Within r²SCAN, the W_Ni substitutional defect at the (110) twin boundary in MnP-type NiSi (substituting for Ni 2.9 Å from the boundary plane, one solute atom per 0.68 nm²) (remark: not checked against measurements) is found to have a segregation energy E_seg (zero: solute substituting in bulk NiSi, negative: bound) of -0.25 eV.